DD-r²SCAN predicts that the V_N–Si_Al complex in w-aluminum nitride (overall spin moment 0 μB when the defect charge is +2, 1 μB when it is +1) (remark: the pair isn't bound at some charges) has a double donor level (+2/+1) above Ev of 3.63 eV and a double donor level (+2/+1) below Ec of 3.02 eV. PBEsol on r²SCAN geometries gives Si on Ir's site in IrO2 (P42/mnm) (remark: not checked against measurements) a heat of solution of silicon (references: bulk Si and bulk Ir) of -4.68 eV. optB88-vdW//rev-vdW-DF2 gives a HI adsorbate on Al-terminated RuAl(100) bearing 5.6 I atoms nm⁻² (surface cell area 1.07 nm²) (remark: the same calculation in rev-vdW-DF2 missed its lab check on clean surfaces; an adsorbed state may be short-lived; it binds differently on the clean surface) a change in adsorbate binding energy from the clean surface (positive = weakened, negative = strengthened) of -0.16 eV. r²SCAN molecular dynamics predicts that the recoil ejection of F from the surface of initially clean TiN(100) in which N is replaced by 3 F, 5.6 per square nanometre (F atom 2.81 Å below the topmost atom, with 3 F-Ti bonds to the surface, 10.77 eV recoil along the outward surface normal, 0.71 nm² cell, 0 K, single trajectory) has a magnetization integrated over the atomic spheres of the F at 47.58 fs of 0.00 μ_B, a magnetization integrated over the atomic spheres of the F at 56.26 fs of 0.24 μ_B, a magnetization integrated over the atomic spheres of the F at 67.34 fs of 0.30 μ_B, a magnetization integrated over the atomic spheres of the F at 77.07 fs of 0.34 μ_B and a magnetization integrated over the atomic spheres of the F at 89.36 fs of 0.38 μ_B. HSE06 ΔSCF on r²SCAN+rVV10 geometries gives a surface Al atom (bonded to 5 O, and to O of the adsorbate; 0.1 Å below the adsorbate-free surface's top heavy atom; one of 2 alike) beside intact adsorbed acetic acid on bare α-Al2O3(1-102) (coverage 0.82 per nm²) (remark: at best metastable, as a reacted form is lower) a ΔEB(Al 2p3/2) relative to the substrate line of 0.02 eV. ωB97X-D3(BJ) gives the gas-phase oxidative-addition pathway from Pt(CH2CHCH2)2 + HCl to PtH(CH2CHCH2)2Cl an activation entropy at 298 K and 1 bar relative to the separated reactants on the singlet surface of -130.3 J/(mol K) and a change in zero-point energy on going from the free reactants to the singlet transition state of 2.9 kJ mol⁻¹. r²SCAN predicts that an O atom (bonded to 2 In and 2 Zn; 2.82 Å from the defect) at an O vacancy with one H 3.4 Å away (charge -1; as H on metal; the missing O was bonded to 3 In and 1 Zn; the metals nearest to the vacant site are In at 1.7 Å, Zn at 2.0 Å, Zn at 2.2 Å, Zn at 2.7 Å and Zn at 3.0 Å) in indium zinc oxide (amorphous, 1 In per 3 Zn) (remark: not checked against measurements; a learned potential made the glass; it may ionize in a larger cell; metals trap two of the electrons, and in HSE06 such forms are almost never as stable as charge +1; without the cell's charged background, about 0.2 eV higher per unit of positive charge; with the core hole its sign may differ) has an initial-state chemical shift of the O 1s binding energy from its mean in the defect-free film of 0.33 eV and an O 1s BE shift (initial state only, same atom, defective minus pristine) of 0.18 eV. CCSD(T)//ωB97X-D3(BJ) predicts that the gas-phase dissociation Ru(allyl)Cl(CO) → Ru(allyl)Cl + CO (remark: not checked against measurements; some of this molecule's thresholds have a large triples correction) has a BDE at 0 K of 2.09 eV. PBEsol (partly with r²SCAN force constants) + T-matrix and Boltzmann transport gives a W_Ga center in monoclinic gallium oxide (octahedrally coordinated Ga site, +2 charge state, 1 unpaired electron, free-carrier scattering excluded, defect density 1×10²⁰ /cm³, average over crystal directions) (remark: the same calculation in r2SCAN missed its lab check on dopants that give free carriers; leaves out scattering by the defect's spin or reorientation) a LTC at 300 K with the defect modelled solely by its mass difference ΔM of 14.4 W/m-K. rev-vdW-DF2 predicts that the band of the Mo-O stretch of O bonded to Ir and Mo (one mode per cell) at the reacting site after the step MoO2Cl* → MoO2* + Cl* (earlier: MoO2Cl2 dissociates at its bond to Cl) on Ir(111) with no preadsorbed species (cell area 1.0 nm²) (remark: such values missed their lab check in r2SCAN+rVV10; the product may have lower forms) has a vibrational frequency in the harmonic approximation of 744 cm-1. PBEsol on r²SCAN+rVV10 geometries gives a metal-ferroelectric-metal stack of (111)-oriented Pca2_1 Hf0.5Zr0.5O2 and Pt(111) electrodes at zero bias (6 cation planes thick, ordered alloy, fcc Pt strained to fit the film, abrupt single-domain model, polarization counted from cubic fluorite, with 1/2 O added for each outermost cation at its top interface) (remark: not checked against measurements; an electrode reconstructed; such voltages were far off in lab checks, mostly with the wrong sign) a top-minus-bottom electron barrier asymmetry at D = 0, expressed as a voltage of 0.73 V. r²SCAN on HSE06 geometries predicts that the Sc_Ti–Na_Sr complex in tetragonal strontium titanate (charge -1, spin 1/2, about C1 symmetry, nucleus: O with 1 Ti at 1.88 Å, 1 Sc at 2.06 Å, 1 Na at 2.70 Å and 2 Sr at 2.70 to 2.87 Å, 2.53 Å from the atom with the most spin) (remark: this charge is never the stable one; some of the distortion may be the host's own) has an oxygen-17 quadrupole coupling constant (QCC) of -2.86 MHz and an integrated spin magnetization in the atom's Voronoi volume of 0.156 electrons. HSE06 ΔSCF on r²SCAN+rVV10 geometries gives a surface O atom (bonded to 3 Zn, and to Ti of the adsorbate; 1.1 Å below the adsorbate-free surface's top heavy atom; one of 3 alike) beside the adsorbed product of the step TiCl3* → TiCl2* + Cl* (earlier: TiCl4 dissociates at its bond to Cl) on clean wurtzite ZnO(10-10) (surface concentration Γ = 0.75 nm⁻²) (remark: its lab check passed, but had no case like this; the product may have lower forms) an O 1s BE (vs. E_vac of the adsorbate-free surface, one-point calibration to experiment) of 535.64 eV and a ΔEB(O 1s) relative to the substrate line of 0.27 eV. HSE06 predicts that the N_O–Ga_Si complex in alpha-quartz silica (lowest formation energy configuration for each q) (remark: not checked against measurements) has an acceptor level (0/−1) above Ev of 2.96 eV, a d(ET − EV)/dp, 0/-1 level of -18 meV/GPa and a pressure coefficient of EC − ε(0/-1) of 123 meV/GPa. r²SCAN+rVV10 gives a short-circuited TiN(111)/ZrO2(001)/TiN(111) capacitor with a polar Pca2_1 film and Ti-terminated electrodes (8 cation planes thick, rock-salt TiN strained to fit the film, abrupt single-domain model, polarization counted from cubic fluorite, with 1/2 O removed and 1/2 N added for each outermost cation at its top interface, polarized away from the top interface, at the interface that the polarization points away from) (remark: not checked against measurements) a number of contacts from film Zr to electrode Ti, normalized by interface area of 25.0 per nm², a length of the shortest contact between zirconium in the film and titanium in the electrode of 2.89 Å and an average Zr(film)–Ti(electrode) bond length of 3.43 Å. harmonic transition-state theory on optB88-vdW//rev-vdW-DF2 gives the Si3H8* → SiH3SiHSiH3* + H* step on a CoSi(100) slab with Co/Si termination and 3.2 Me-amd per nm² already adsorbed (1.56 nm² cell, Me-amd: N,N'-dimethylacetamidinate) (remark: the same calculation in rev-vdW-DF2 missed its lab check on clean surfaces' barriers; the layer rearranges into a lower form than its reference; the layer has a lower arrangement that the search missed; the barrier may be far too high, as the path may not begin at the reactant's lowest pose) a log10 of the site-normalized backward rate constant in s⁻¹ at unit coverages, 300 °C of 2.9. rev-vdW-DF2 gives In in place of one Sc atom in the top plane of the Sc-terminated ScSi(010) surface (axes c < a < b, In relaxes off the site) (remark: this method missed its lab check on pure metals; run without spin, though it may be magnetic) a substitution energy E_sub with InH3 gas minus 3/2 H2 as the In reservoir and solid Sc as the Sc reservoir of -0.36 eV and an E_seg (vs. equivalent site 4.8 Å deep, negative when this site is preferred) of -1.07 eV. rev-vdW-DF2//r²SCAN+rVV10 predicts that the reaction Mg* + dmpe(g) → Mg(dmpe)* (dmpe = 1,2-bis(dimethylphosphino)ethane) at a top Mg atom (originally bonded to 5 Cl) on MgCl2(10-14) (1.56 nm² surface cell) (remark: not checked against measurements) has a ΔE_rxn for the ligand-uptake step of -1.68 eV. detailed balance with unit sticking on rev-vdW-DF2 gives AlCl2F adsorbed on Al-terminated D023-ZrAl3(110) (remark: this method missed its lab check on binding energies) a base-10 logarithm of the desorption rate constant in s⁻¹ at 200 °C of -6.8, a base-10 logarithm of the desorption rate constant in s⁻¹ at 300 °C of -2.7 and a base-10 logarithm of the desorption rate constant in s⁻¹ at 400 °C of 0.2. optB88-vdW//rev-vdW-DF2 predicts that CH2OH(ads) on CH2CHCH2-precovered Ru(0001) with a CH2CHCH2 areal density of 2.9 × 10^14 cm⁻² (surface cell area 1.02 nm²) (remark: the same calculation in rev-vdW-DF2 missed its lab check on clean surfaces) has a formation energy (gas-phase references: CH4, H2O, H2) of 0.98 eV and a change in adsorbate binding energy from the clean surface (positive = weakened, negative = strengthened) of 0.16 eV. RPBE//r²SCAN+rVV10 predicts that 4H-SiC(0001) with one H on each top Si atom, after adsorbing 4.1 HF per nm² (0.98 nm² surface cell) (remark: a rebuilt layer, which a real surface needn't reach; on the hexagonally stacked one of this polytype's two terraces; r2SCAN+rVV10 missed its lab check on level shifts) has a change in vacuum level on surface modification, aligned to the potential in the slab interior of 0.59 eV. PBEsol on r²SCAN+rVV10 geometries gives an isolated slab with 5 metal-atom layers built from bulk non-polar Pbcn Hf0.5Zr0.5O2 in the (111) orientation (indexing cell: 4.9 × 5.7 × 5.2 Å, cation order: alternating Hf/Zr planes, H2O coverage: 2 per 48 Å² cell on each face) (remark: the same calculation in r2SCAN+rVV10 missed its lab check; the bare film is only metastable; it may have no barrier to the lower form; only metastable) a reaction energy per H2O taken up by the bare film (negative if exothermic) of -1.734 eV. r²SCAN ΔSCF on HSE06 geometries gives a Si atom (bonded to 2 N at 1.76 to 1.79 Å and 2 Si at 2.32 to 2.52 Å; 1.1 Å from the defect's centre; 2.4 Å into the amorphous Si3N4 from the interface) at an N vacancy (charge -1; 2.2 Å into the amorphous Si3N4 from the interface) in a stack of Si3N4/Si(111) interface (remark: atoms' shifts narrowly missed their lab check; one small model of the interface; the frozen core made Si's shifts 12% too large in test molecules; includes this model's interface dipole) a Si 2p core-level shift relative to the mean binding energy inside defect-free Si of 1.23 eV. HSE06 predicts that a Ru_Mo center in molybdenite (molybdenum disulfide) (No. 194) (remark: less sure for a partly filled d or f shell; a lower state may be missing) has an acceptor level (0/−1) below Ec of 0.15 eV. HSE06 predicts that the Li_i–Be_Ga complex in wurtzite gallium nitride (No. 186) (lowest formation energy configuration for each q) (remark: not checked against measurements) has a defect relaxation volume for q = 0 of -3.2 Å^3, a biaxial strain coefficient of the formation energy, (001) plane, tensile strain positive, charge state q = 0 of 63 meV/%, a strain derivative of the defect formation energy for uniaxial stress along [100] (tensile strain positive), charge state 0, minimum over defect orientations of 20 meV/% and a strain derivative of the defect formation energy for uniaxial stress along [100] (tensile strain positive), charge state 0, maximum over defect orientations of 22 meV/%. LAK on r²SCAN geometries gives a Ga atom (bonded to 4 O; 3.86 Å from the defect) at interstitial H (charge -1; as H on metal; nearest metals Ga at 1.5 Å, In at 2.5 Å, Ga at 2.8 Å, Ga at 2.9 Å and Ga at 3.2 Å) in indium gallium oxide (amorphous, 1 In per 5 Ga) (remark: such values missed their lab check; a learned potential made the glass; usually not the lowest form at this charge) a NQCC C_Q for Ga-71 of -21.9 MHz. rev-vdW-DF2 predicts that an ordered monolayer of the thiol C4H10S (R-SH → RS* + ½ H2, R = butyl) on bare Mo2N(001) in its β phase (coverage 5.54 molecules nm⁻², 1 per surface cell) (remark: this kind of calculation missed its lab check; r2SCAN+rVV10's magnetism here may be an artefact; such tilts were far too large) has a θ_tilt of the chains (vs surface normal) of 23 degrees. ωB97M-V/SMD//B3LYP-D4 with 12 explicit outer waters and a learned potential's vibrations predicts that the aqueous conversion of [Hf(HPO4)2(OH)(H2O)2]⁻ (pentagonal bipyramidal, singlet, ligand bound by 4 phosphoryl O, protonated at phosphoryl O ×2) to [Hf(HPO4)(H2PO4)(OH)2(H2O)3]⁻ (pentagonal bipyramidal, singlet, ligand bound by 2 phosphoryl O, protonated at phosphoryl O ×3) (balanced by liquid water; ligand, in any protonation state: phosphate) (remark: not checked against measurements; unsure by about 10 kJ/mol) has a ΔG°(25 °C) of 12.0 kJ mol⁻¹. DD-r²SCAN predicts that the N_O–Ca_Y complex in C-type yttrium oxide (lowest formation energy configuration for each q) (remark: not checked against measurements) has an Ω_rel for q = -1 with EF at the valence-band maximum of 6.3 Å^3 and a defect relaxation volume in charge state -1 at EF = E_CBM of 1.7 Å^3. r²SCAN+rVV10 predicts that Ge(110)-H surface (one H on each top Ge atom) at an adsorbed HCl coverage of 1.5 per nm² (1.36 nm² surface cell) (remark: a rebuilt layer, which a real surface needn't reach) has a Q_Bader (mean, before modification) of surface Ge that ends up bonded to 1 added Cl of 0.31 e, an average Bader charge on surface Ge atoms with 1 added Cl, after surface modification of 0.43 e, a starting mean length of the surviving Ge–Ge back bonds at surface Ge to which 1 added Cl will be bonded of 2.433 Å and an average length of the unbroken Ge–Ge back bonds after surface modification, for surface Ge atoms with 1 added Cl attached of 2.427 Å. harmonic transition-state theory on RPBE//rev-vdW-DF2 gives H elimination from adsorbed SiH2I2 to adsorbed SiHI2 on Si-terminated PtSi(011) (lattice axes b < a < c) carrying 17.7 Pt/nm² (surface cell area 1.58 nm²) (remark: an adsorbed state may be short-lived; it may split as it lands; the saddle is mainly another motion than the bond's breaking) a log10 of the forward rate coefficient in s⁻¹ at 200 °C of 12.0, a log10 of the forward rate coefficient in s⁻¹ at 300 °C of 12.1 and a log10 of the forward rate coefficient in s⁻¹ at 400 °C of 12.2. r²SCAN gives a Ga atom (bonded to 4 O; 3.58 Å from the defect) at interstitial H (charge -1; as H on metal; nearest metals Ga at 1.7 Å, In at 1.9 Å, In at 2.9 Å, In at 3.2 Å and Ga at 3.6 Å) in indium gallium oxide (amorphous, 2 In per 1 Ga) (remark: not checked against measurements; a learned potential made the glass; usually not the lowest form at this charge; without the cell's charged background, about 0.2 eV higher per unit of positive charge; with the core hole its sign may differ) an initial-state chemical shift of the Ga 1s binding energy from its mean in the defect-free film of 0.20 eV and a Ga 1s BE shift (initial state only, same atom, defective minus pristine) of -0.06 eV.